DFT results

free-standing ZrO₂ slab (parent phase: polar orthorhombic Pca21, orientation: (011), cation layers: 6), Ps along c, 1 × (F⁻ adsorbed on the + face, F replacing O on the − face) per cell of area 38 Å²
functional: r2SCAN+rVV10
remark: not checked against measurements
polar displacement in the middle of the film as a fraction of the bulk value, along the bulk displacement direction: 106 %
magnitude of the cation off-centring relative to the anions, parallel to the surface, at the centre of the film: 0.220 Å
surface-normal component of the polar displacement at mid-thickness (cations vs. anions, toward the positive face): 0.217 Å

free-standing HfO₂ slab (parent phase: polar orthorhombic Pca21, orientation: (101), cation layers: 8), slab at -3% equibiaxial strain, polar axis along [001], coverage of 1 OH⁻ (positive face) and 1 H⁺ (negative face) per 34 Å²
functional: r2SCAN+rVV10
remark: not checked against measurements
polar displacement in the middle of the film as a fraction of the bulk value, along the bulk displacement direction: 108 %
magnitude of the cation off-centring relative to the anions, parallel to the surface, at the centre of the film: 0.224 Å
surface-normal component of the polar displacement at mid-thickness (cations vs. anions, toward the positive face): 0.243 Å

free-standing Hf₀.₅Zr₀.₅O₂ slab (parent phase: polar orthorhombic Pca21, orientation: (011), cation layers: 8), polar along c, Hf and Zr ordered in alternate layers, after adsorption of 1 NH₃ on each face of the 37 Å² cell
functional: r2SCAN+rVV10
remark: not checked against measurements; it may have no barrier to the lower form; only metastable
polar displacement in the middle of the film as a fraction of the bulk value, along the bulk displacement direction: 65 %
magnitude of the cation off-centring relative to the anions, parallel to the surface, at the centre of the film: 0.197 Å
surface-normal component of the polar displacement at mid-thickness (cations vs. anions, toward the positive face): 0.067 Å